Calculated properties

## thallium lead selenide (Tl4PbSe3) (space group I4/mcm, #140)
r²SCAN+rVV10 results
average volume per atom: 28.2 Å^3/atom

## Ca3Cl3N (space group I4132, #214)
DFT-r2SCAN results
average volume per atom: 22.1 Å^3/atom

## Ni3Zn intermetallic (space group Pm-3m, #221)
r²SCAN+rVV10 results
average volume per atom: 10.9 Å^3/atom

## Mg2MoO4 (space group P4122)
r²SCAN+U results
average volume per atom: 11.3 Å^3/atom